Calculated properties

1. Ba2UCuO6 (space group I4/m), S substituting for O (4-fold site), 1 in 18: PBEsol+U (remark: doubtful) total spin moment per cell 3 Bohr magnetons
2. Se4 Sn1 Zn2 (space group No. 121), Sn-site Sb (Sb<sub>Sn</sub>), 1-in-5 replacement: GGA-PBEsol total spin moment per cell 0.926 Bohr magnetons, maximum site-projected spin moment 0.111 Bohr magnetons
3. Cu1 O2 Sr1 (space group No. 63), Cu-site Mo (Mo<sub>Cu</sub>), 1-in-8 replacement: BEEF-vdW (remark: doubtful) total spin moment per cell 0.004 Bohr magnetons
4. LiNbO3-type ZnGeO<sub>3</sub>, Ge-site B (B<sub>Ge</sub>), 1-in-8 replacement: r²SCAN+D3(BJ)-ATM total spin moment per cell 1 Bohr magnetons, maximum site-projected spin moment 0.139 Bohr magnetons
5. Gd1 Rb1 Te4 (space group No. 125), Te-site Bi (Bi<sub>Te</sub>), 1-in-16 replacement: HSE (remark: doubtful) total spin moment per cell 28 Bohr magnetons, maximum site-projected spin moment 6.906 Bohr magnetons
6. Au1 In1 Zr1 (space group No. 216), In-site Cd (Cd<sub>In</sub>), 1-in-8 replacement: r²SCAN+rVV10 (remark: doubtful: the moment doesn't fit the electron count, so bands are partly filled on this k-mesh) total spin moment per cell 0.631 Bohr magnetons, maximum site-projected spin moment 0.082 Bohr magnetons
7. Cu1 Fe1 O3 S1 Sr2 (space group No. 129), Sr-site Y (Y<sub>Sr</sub>) (9-fold site), 12.5% Y doping: HSE total spin moment per cell 19 Bohr magnetons, maximum site-projected spin moment 4.047 Bohr magnetons
8. O6 Rb1 Sc1 Se2 (space group No. 186), O-site Cl (Cl<sub>O</sub>) (4-fold site), 1-in-24 replacement: r²SCAN total spin moment per cell 1 Bohr magnetons, maximum site-projected spin moment 0.179 Bohr magnetons
9. epsilon-MoO<sub>3</sub>, Mo-site Zr (Zr<sub>Mo</sub>), 1-in-8 replacement: rVV10 total spin moment per cell 1.902 Bohr magnetons, maximum site-projected spin moment 1.049 Bohr magnetons
10. Ca1 Ge1 Sr1 (space group No. 216), Ca-site Na (Na<sub>Ca</sub>), 1-in-8 replacement: SCAN+rVV10 (remark: doubtful) total spin moment per cell 1 Bohr magnetons
11. Br1 Cl2 O1 Ta1 (space group No. 12), Cl-site Se (Se<sub>Cl</sub>) (2-fold site), 1-in-12 replacement: r²SCAN+D3(BJ) total spin moment per cell 1 Bohr magnetons, maximum site-projected spin moment 0.678 Bohr magnetons
12. Cu1 La1 O3 (space group No. 40), La-site Ca (Ca<sub>La</sub>), 1-in-8 replacement: GGA-PBEsol total spin moment per cell 1 Bohr magnetons, maximum site-projected spin moment 0.108 Bohr magnetons